DFT results

When FeB₂ (iron diboride) (P6/mmm) is calculated with r2SCAN, the crystallographic density D_x is 5.74 g cm⁻³ and the cohesive energy is 5.61 eV per atom.